Calculations on PH4I [P4/nmm] with r2SCAN+D3(BJ) yield a computed band gap of 4.26 eV.
Calculations on strontium arsenide (010) [Immm] (6.0 Å film) with DFT-r2SCAN yield an ionization energy of 2.99 eV.
Calculations on a substitutional Se impurity at the S site (1-fold site) in PbN2S2 [P2_12_12_1] (1 in 16) with DD-r2SCANH yield a computed widest gap near the Fermi level of 2.051 eV and a computed gap between filled and empty levels of 2.051 eV.
Calculations on a substitutional Ge impurity at the Bi site (next to 6 Hf) in Hf3TiBi2P2 [P3m1] (1 in 8) with r2SCAN+SOC (remark: doubtful: it includes the strain energy of another functional's geometry) yield a substitution energy of -0.28 eV.
With DFT-r2SCAN, we obtain for In2GaBP4 [Pmm2] a transverse speed of sound in a polycrystal of 3.337 km/s and an elastic Debye temperature of 404.3 K.
Calculations on ordered Mg0.4Cd0.6S (100) [I-4m2] (6.1 Å film) with SOGGA (remark: doubtful: it includes the strain energy of another functional's geometry) yield a surface energy of 0.54 J/m2.
Calculations on Pb8SSe6Te [Cmmm] with MS-PBEl yield a computed widest gap near the Fermi level of 0.455 eV and a computed gap between filled and empty levels of 0.455 eV.
Calculations on BaZn2Sb2 (11-20) [P-3m1] (6.8 Å film) with optB88-vdW (remark: doubtful: it includes the strain energy of another functional's geometry) yield a surface energy of 0.57 J/m2.
Calculations on the (100) surface of Ca2Zn3 [Immm] (6.6 Å film) with DFT-PBEsol yield a surface energy of 0.89 J/m2.
With SevenNet-l3i5 (machine-learned potential), we obtain for K4CuAgSb2 [C2/m] a formation energy of -0.38 eV/atom.
With DFT-HSE06, we obtain for the neutral Li interstitial in TlGeVCl6 [P312] (27-atom cell) (remark: doubtful: the run may have ended in a false, metastable or unconverged electronic or spin state) a computed widest gap near the Fermi level of 2.096 eV, a computed gap between filled and empty levels of 0.000 eV and a largest spin moment on one atom of 2.204 μB.
With N12, we obtain for Cs2Sb (100) [Pnma] (16.0 Å film) an ionization energy of 1.17 eV.
Calculations on Fe3Ni4Ga (100) [I4/mmm] (3.5 Å film) with DFT-PBEsol yield a work function of 4.66 eV.
With DFT-PBEsol, we obtain for Cd4ZnSTe4 [R3m] a shear modulus (Hill average) of 15.90 GPa, a Young's modulus (Hill average) of 42.70 GPa, an elastic constant C11 of 69.64 GPa, an elastic constant C12 of 33.33 GPa and an elastic constant C13 of 30.80 GPa.
With DFT-PBEsol, we obtain for a substitutional Rh impurity at the Ti site in Ti3InN [Pm-3m] (1 in 24) (remark: doubtful: the moment doesn't fit the electron count, so bands are partly filled on this k-mesh) a net spin moment of the cell of 2.153 μB and a largest spin moment on one atom of 0.197 μB.
With HISS, we obtain for barium cobaltite (010) [Cmcm] (9.6 Å film) a computed band gap of 2.75 eV.
Calculations on a sheet of Hf2Zr2S7Se [Cm] (2 layers) with HSE06+D3(BJ) yield an ionization energy of 6.76 eV.
Calculations on a neutral Sr vacancy in SrPbCdO2Cl2 [Cm] (28-atom cell, from the pure elements) with DFT-r2SCAN yield a formation energy of 8.76 eV.
With PET-OMAD-S (machine-learned potential), we obtain for Hf2TeSe7 [Pm] a bulk modulus of 42 GPa.
With MGGAC, we obtain for Sr2Ni3 (100) [Immm] (6.3 Å film) a work function of 2.75 eV.
Calculations on Ca4AgCuN2 (110) [Amm2] (5.7 Å film) with DFT-r2SCAN yield an ionization energy of 2.95 eV.
With DFT-r2SCAN, we obtain for BaCu2Te2 [Pnma] a computed band gap of 0.73 eV.
With r2SCAN+rVV10, we obtain for neutral Ni on the Pt site in CoPtNi2 [I-4m2] (32-atom cell) a density of states within about 0.4 eV of the Fermi level of 0.965 states/eV per atom, a spin polarisation near the Fermi level of -70.65 %, a net spin moment of the cell of 31.41 μB and a largest spin moment on one atom of 2.061 μB.
Calculations on neutral Ru on the Ir site in Ru3Ir2Cu2Al3 [P-1] (30-atom cell) with DFT-HSE06 yield a density of states within about 0.4 eV of the Fermi level of 0.634 states/eV per atom.
With OFR2, we obtain for a substitutional P impurity at the N site in ordered Sc1.5In0.5N [P6_3/mmc] (25% P) a density of states within about 0.4 eV of the Fermi level of 0.342 states/eV per atom.
With MGGAC, we obtain for Sr2Mg3GaSn4 [P-4m2] a density of states within about 0.4 eV of the Fermi level of 0.198 states/eV per atom.
Calculations on a substitutional Bi impurity at the Pd site in NiAs-type palladium monotelluride (6.25% Bi) with DFT-PBEsol yield a density of states within about 0.4 eV of the Fermi level of 0.520 states/eV per atom.
With DFT-PBEsol, we obtain for a substitutional Sn impurity at the Al site in Y3AlC3 [Pmma] (1 in 4) a substitution energy of -0.33 eV.
Calculations on a substitutional N impurity at the O site in KRhO2 [R-3m] (12.5% N) with DFT-HSE06 yield a lattice constant a of 3.177 Å, a lattice constant c of 17.28 Å, a mean distance from the doped site to its 3 nearest neighbours of 1.975 Å and a change in volume per atom of 0.488 %.
Calculations on IrNi3CuAl5 (110) [P4mm] (4.1 Å film) with DFT (LDA) (remark: doubtful: it includes the strain energy of another functional's geometry) yield a surface energy of 2.12 J/m2.
With r2SCAN+D3(BJ)-ATM, we obtain for vanadium(III) oxyfluoride (001) [P4_12_12] (6.1 Å film) an electron affinity of 3.75 eV.
Calculations on a neutral B interstitial in YCu11Zn [P-1] (26-atom cell, from the pure elements) with SOGGA (remark: doubtful: it includes the strain energy of another functional's geometry) yield a formation energy of 1.08 eV.